According to r²SCAN, AlZrGe (Cmcm) has a plasma energy of 4.71 eV, a root-mean-square Fermi velocity of 6.07 ×10⁵ m/s, a ρ$_{0λ}$ product of 14.3 ×10⁻¹⁶ Ω m², a minimum unscreened plasma frequency of 4.21 eV, a maximum plasma frequency of 5.12 eV and a ρ × λ (best axis) of 11.7 ×10⁻¹⁶ Ω m².

At the r²SCAN level, InPd$_5$Sc$_6$ (Immm) shows a plasma energy of 4.64 eV, a root-mean-square Fermi velocity of 4.83 ×10⁵ m/s, a ρ$_{0λ}$ product of 11.8 ×10⁻¹⁶ Ω m², a minimum unscreened plasma frequency of 4.09 eV, a maximum plasma frequency of 4.95 eV and a ρ × λ (best axis) of 10.6 ×10⁻¹⁶ Ω m².

At the r²SCAN level, MoSc$_6$As$_2$ (P$\bar{6}$2m) shows a plasma energy of 1.04 eV, a root-mean-square Fermi velocity of 1.45 ×10⁵ m/s, a ρ$_{0λ}$ product of 72.1 ×10⁻¹⁶ Ω m², a minimum unscreened plasma frequency of 0.86 eV, a maximum plasma frequency of 1.12 eV and a ρ × λ (best axis) of 61.7 ×10⁻¹⁶ Ω m².

At the r²SCAN level, Ca$_4$Sr$_2$Ba$_3$ (C2/m) shows a plasma energy of 1.46 eV, a root-mean-square Fermi velocity of 2.26 ×10⁵ m/s, a ρ$_{0λ}$ product of 58.4 ×10⁻¹⁶ Ω m², a minimum unscreened plasma frequency of 1.39 eV, a maximum plasma frequency of 1.53 eV and a ρ × λ (best axis) of 52.3 ×10⁻¹⁶ Ω m².

At the r²SCAN level, GaRhLi$_2$ (F$\bar{4}$3m) shows a plasma energy of 6.71 eV, a root-mean-square Fermi velocity of 8.60 ×10⁵ m/s and a ρ$_{0λ}$ product of 9.53 ×10⁻¹⁶ Ω m².

According to r²SCAN, MnNbB$_2$ (Pnma) has a plasma energy of 2.35 eV, a root-mean-square Fermi velocity of 2.48 ×10⁵ m/s, a ρ$_{0λ}$ product of 23.5 ×10⁻¹⁶ Ω m², a minimum unscreened plasma frequency of 1.99 eV, a maximum plasma frequency of 2.55 eV and a ρ × λ (best axis) of 19.8 ×10⁻¹⁶ Ω m².

At the r²SCAN level, Sc3Zn2 (P4/mmm) shows a plasma energy of 3.38 eV, a root-mean-square Fermi velocity of 3.34 ×10⁵ m/s, a ρ$_{0λ}$ product of 16.4 ×10⁻¹⁶ Ω m², a minimum unscreened plasma frequency of 2.28 eV, a maximum plasma frequency of 3.81 eV and a ρ × λ (best axis) of 13.2 ×10⁻¹⁶ Ω m².

At the r²SCAN level, YAg2Ge2 (I4/mmm) shows a plasma energy of 4.37 eV, a root-mean-square Fermi velocity of 8.61 ×10⁵ m/s, a ρ$_{0λ}$ product of 22.8 ×10⁻¹⁶ Ω m², a minimum unscreened plasma frequency of 3.97 eV, a maximum plasma frequency of 4.55 eV and a ρ × λ (best axis) of 22.1 ×10⁻¹⁶ Ω m².

At the r²SCAN level, Ru$_5$MnSc$_2$B$_2$ (P4/mbm) shows a plasma energy of 3.60 eV, a root-mean-square Fermi velocity of 3.24 ×10⁵ m/s, a ρ$_{0λ}$ product of 13.9 ×10⁻¹⁶ Ω m², a minimum unscreened plasma frequency of 2.65 eV, a maximum plasma frequency of 4.99 eV and a ρ × λ (best axis) of 8.05 ×10⁻¹⁶ Ω m².

According to r²SCAN, Ga$_8$Au$_3$Y$_3$ (C2/m) has a plasma energy of 3.58 eV, a root-mean-square Fermi velocity of 4.91 ×10⁵ m/s, a ρ$_{0λ}$ product of 20.6 ×10⁻¹⁶ Ω m², a minimum unscreened plasma frequency of 2.80 eV, a maximum plasma frequency of 4.24 eV and a ρ × λ (best axis) of 15.1 ×10⁻¹⁶ Ω m².

At the r²SCAN level, ZnAg$_2$Ba$_4$ (I4/mmm) shows a plasma energy of 3.74 eV, a root-mean-square Fermi velocity of 4.42 ×10⁵ m/s, a ρ$_{0λ}$ product of 16.2 ×10⁻¹⁶ Ω m², a minimum unscreened plasma frequency of 3.65 eV, a maximum plasma frequency of 3.91 eV and a ρ × λ (best axis) of 15.0 ×10⁻¹⁶ Ω m².

At the r²SCAN level, Ga$_{16}$Ni$_7$Ti$_6$ (Fm$\bar{3}$m) shows a plasma energy of 2.00 eV, a root-mean-square Fermi velocity of 2.60 ×10⁵ m/s and a ρ$_{0λ}$ product of 36.1 ×10⁻¹⁶ Ω m².

At the r²SCAN level, PtIr$_2$W (Ama2) shows a plasma energy of 3.28 eV, a root-mean-square Fermi velocity of 3.15 ×10⁵ m/s, a ρ$_{0λ}$ product of 15.6 ×10⁻¹⁶ Ω m², a minimum unscreened plasma frequency of 2.78 eV, a maximum plasma frequency of 3.61 eV and a ρ × λ (best axis) of 13.5 ×10⁻¹⁶ Ω m².

At the r²SCAN level, AlMg$_2$Si$_2$ (P4/mbm) shows a plasma energy of 5.96 eV, a root-mean-square Fermi velocity of 9.13 ×10⁵ m/s, a ρ$_{0λ}$ product of 13.5 ×10⁻¹⁶ Ω m², a minimum unscreened plasma frequency of 5.60 eV, a maximum plasma frequency of 6.63 eV and a ρ × λ (best axis) of 10.9 ×10⁻¹⁶ Ω m².

At the r²SCAN level, CoNiSb6 (C2/m) shows a plasma energy of 2.29 eV, a root-mean-square Fermi velocity of 3.49 ×10⁵ m/s, a ρ$_{0λ}$ product of 34.2 ×10⁻¹⁶ Ω m², a minimum unscreened plasma frequency of 2.12 eV, a maximum plasma frequency of 2.38 eV and a ρ × λ (best axis) of 31.8 ×10⁻¹⁶ Ω m².

According to r²SCAN, L21 InAu$_2$Sm has a plasma energy of 6.12 eV, a root-mean-square Fermi velocity of 9.19 ×10⁵ m/s and a ρ$_{0λ}$ product of 12.6 ×10⁻¹⁶ Ω m².

According to r²SCAN, Sn$_2$Ti$_8$C$_3$N$_3$ (P$\bar{3}$m1) has a plasma energy of 2.98 eV, a root-mean-square Fermi velocity of 3.51 ×10⁵ m/s, a ρ$_{0λ}$ product of 21.6 ×10⁻¹⁶ Ω m², a minimum unscreened plasma frequency of 1.90 eV, a maximum plasma frequency of 3.39 eV and a ρ × λ (best axis) of 17.1 ×10⁻¹⁶ Ω m².

At the r²SCAN level, Ca2Pd3AgSn4 (P-4m2) shows a plasma energy of 5.23 eV, a root-mean-square Fermi velocity of 7.25 ×10⁵ m/s, a ρ$_{0λ}$ product of 13.4 ×10⁻¹⁶ Ω m², a minimum unscreened plasma frequency of 4.11 eV, a maximum plasma frequency of 5.71 eV and a ρ × λ (best axis) of 11.0 ×10⁻¹⁶ Ω m².

At the r²SCAN level, cementite-type Pd$_3$Si shows a plasma energy of 2.71 eV, a root-mean-square Fermi velocity of 4.43 ×10⁵ m/s, a ρ$_{0λ}$ product of 31.9 ×10⁻¹⁶ Ω m², a minimum unscreened plasma frequency of 2.50 eV, a maximum plasma frequency of 3.04 eV and a ρ × λ (best axis) of 28.3 ×10⁻¹⁶ Ω m².

At the r²SCAN level, NiFeZr (Imma) shows a plasma energy of 1.90 eV, a root-mean-square Fermi velocity of 1.44 ×10⁵ m/s, a ρ$_{0λ}$ product of 21.4 ×10⁻¹⁶ Ω m², a minimum unscreened plasma frequency of 1.69 eV, a maximum plasma frequency of 2.19 eV and a ρ × λ (best axis) of 16.6 ×10⁻¹⁶ Ω m².

According to r²SCAN, Pt2TiIn (Pmmn) has a plasma energy of 3.57 eV, a root-mean-square Fermi velocity of 3.43 ×10⁵ m/s, a ρ$_{0λ}$ product of 14.5 ×10⁻¹⁶ Ω m², a minimum unscreened plasma frequency of 3.02 eV, a maximum plasma frequency of 4.09 eV and a ρ × λ (best axis) of 11.9 ×10⁻¹⁶ Ω m².

At the r²SCAN level, FeNiRhZn (F-43m) shows a plasma energy of 5.65 eV, a root-mean-square Fermi velocity of 4.32 ×10⁵ m/s, a ρ$_{0λ}$ product of 10.6 ×10⁻¹⁶ Ω m² and a current spin polarisation P of 87 %.

At the r²SCAN level, Sn$_2$Zn$_2$Ba (I4/mmm) shows a plasma energy of 4.95 eV, a root-mean-square Fermi velocity of 8.59 ×10⁵ m/s, a ρ$_{0λ}$ product of 19.6 ×10⁻¹⁶ Ω m², a minimum unscreened plasma frequency of 2.37 eV, a maximum plasma frequency of 5.82 eV and a ρ × λ (best axis) of 14.9 ×10⁻¹⁶ Ω m².

At the r²SCAN level, Zr2Pd2Ag (P4/mbm) shows a plasma energy of 3.61 eV, a root-mean-square Fermi velocity of 3.50 ×10⁵ m/s, a ρ$_{0λ}$ product of 14.0 ×10⁻¹⁶ Ω m², a minimum unscreened plasma frequency of 3.43 eV, a maximum plasma frequency of 3.95 eV and a ρ × λ (best axis) of 14.0 ×10⁻¹⁶ Ω m².